- double perovskite MoZnBa2O6, at 16 GPa: PBE (remark: doubtful) softest optical mode frequency at q = 0 (negative if unstable) 133.7 cm-1